Simulation summary

We ran ωB97X-D3(BJ) on the exchange reaction MoO2Br2(g) + AlH3(g) → MoH(O)2Br(g) + AlH2Br(g) and found that its interatomic distance R(Mo-H) of the newly created bond in the first product is 1.70 Å, its Mayer bond index for the Mo-H bond formed in the first product is 0.93, its q_Mo (Hirshfeld, product 1) is 0.83 e, its r_Al–Br (new bond in product 2) is 2.25 Å, its Al–Br Mayer bond order in the second product (new bond) is 1.18 and its Hirshfeld charge at the Al center of the second product is 0.49 e.
We ran ωB97X-D3(BJ) on the exchange reaction MoCl4(g) + Si2H6(g) → MoHCl3(g) + SiH3SiH2Cl(g) and found that its interatomic distance R(Mo-H) of the newly created bond in the first product is 1.65 Å, its Mayer bond index for the Mo-H bond formed in the first product is 0.98, its q_Mo (Hirshfeld, product 1) is 0.57 e, its r_Si–Cl (new bond in product 2) is 2.06 Å, its Si–Cl Mayer bond order in the second product (new bond) is 1.11 and its q(Si) (Hirshfeld, reaction site, second product) is 0.25 e.
We ran ωB97X-D3(BJ) on gaseous MoHCl4⁺ (triplet, rearranged, cation of: tetrachlorohydridomolybdenum) and found that its distance between the molybdenum and hydrogen atoms is 2.941 Å and its shortest d(Mo–Cl) is 2.180 Å.
When the transition state of the gas-phase reaction MoH2Cp2 + cyclo[OSiH2OSiH2OSiH2OSiH2] → MoH(OSiH2OSiH2OSiH2OSiH3)Cp2 (singlet path; second reactant: a molecular model of a siloxane ring of four Si; surface modeled: silica) is calculated with ωB97X-D3(BJ), the distance between the Mo and H atoms of the bond being broken is 2.31 Å, the Mayer bond order (MBO) of the Mo–H bond being broken is 0.23, the distance between the Si and O atoms of the bond being broken is 1.74 Å, the Mayer bond order (MBO) of the Si–O bond being broken is 0.75, the Mo···O separation in the nascent bond is 2.58 Å and the forming-bond Mo-O Mayer BO is 0.17.
We ran ωB97X-D3(BJ) on gaseous MoH(CO)3⁺ (singlet, cation of: tricarbonylhydridomolybdenum) and found that its distance between the molybdenum and hydrogen atoms is 1.652 Å, its Mo(center)–C(ligand) distance is 1.967 Å, its C-Mo-C bond angle (min.) is 79 deg, its max. bond angle C-Mo-C is 103 deg, its narrowest C–Mo–H angle is 61 deg and its largest C–Mo–H bond angle is 112 deg.
We ran ωB97X-D3(BJ) on the exchange reaction MoF6(g) + AlH(CH3)2(g) → MoHF5(g) + Al(CH3)2F(g) and found that its interatomic distance R(Mo-H) of the newly created bond in the first product is 1.65 Å, its Mayer bond index for the Mo-H bond formed in the first product is 0.92, its q_Mo (Hirshfeld, product 1) is 1.06 e, its r_Al–F (new bond in product 2) is 1.67 Å, its Al–F Mayer bond order in the second product (new bond) is 1.06 and its Hirshfeld charge at the Al center of the second product is 0.65 e.